First-principles data

* Cu7Al2O10 (copper aluminum oxide) (C2/m, No. 12): PBEsol surface energy of the lowest termination of the easiest face 0.58 J/m², work function of the lowest termination of the easiest face 5.08 eV
* Hf3SiB4 (P-6m2, No. 187), element: Si: r²SCAN surface energy of the lowest termination of the easiest face 2.67 J/m², work function of the lowest termination of the easiest face 5.00 eV, share of Si in the easiest face as seen from above 81 %
* KYPt4 intermetallic (R-3m, No. 166): PBEsol surface energy of the lowest termination of the easiest face 0.45 J/m², work function of the lowest termination of the easiest face 1.55 eV
* W8TcSi (tungsten technetium silicide) (Pmma, No. 51), element: Si: r²SCAN surface energy of the lowest termination of the easiest face 2.14 J/m², work function of the lowest termination of the easiest face 4.80 eV, share of Si in the easiest face as seen from above 39 %
* Fe6AlB6 (iron aluminum boride) (Cmmm, No. 65), element: Al: r²SCAN surface energy of the lowest termination of the easiest face 2.06 J/m², work function of the lowest termination of the easiest face 4.05 eV, share of Al in the easiest face as seen from above 89 %
* TcBe4Si (technetium beryllium silicide) (F-43m, No. 216), element: Si: r²SCAN surface energy of the lowest termination of the easiest face 1.51 J/m², work function of the lowest termination of the easiest face 4.71 eV, share of Si in the easiest face as seen from above 47 %
* Ba2Ca13Pt6In3 intermetallic (C2/m, No. 12): r²SCAN surface energy of the lowest termination of the easiest face 0.41 J/m², work function of the lowest termination of the easiest face 1.98 eV
* BaSrTh2Sc4Pt2Ge2N2 (Pmma): r²SCAN surface energy of the lowest termination of the easiest face 0.22 J/m², work function of the lowest termination of the easiest face 2.30 eV
* Sr4Zr3N5 (strontium zirconium nitride) (R-3m, No. 166): r²SCAN surface energy of the lowest termination of the easiest face 0.69 J/m², work function of the lowest termination of the easiest face 3.72 eV
* Sr5O4 (strontium oxide) (R-3m, No. 166): r2SCAN+rVV10 surface energy of the lowest termination of the easiest face 0.71 J/m², work function of the lowest termination of the easiest face 3.69 eV
* Ti2Co3Si (P63/mmc), element: Si: r²SCAN surface energy of the lowest termination of the easiest face 2.05 J/m², work function of the lowest termination of the easiest face 3.97 eV, share of Si in the easiest face as seen from above 36 %
* Hf4Ru5Si (hafnium ruthenium silicide) (P4/mmm, No. 123), element: Si: r²SCAN surface energy of the lowest termination of the easiest face 2.13 J/m², work function of the lowest termination of the easiest face 5.01 eV, share of Si in the easiest face as seen from above 39 %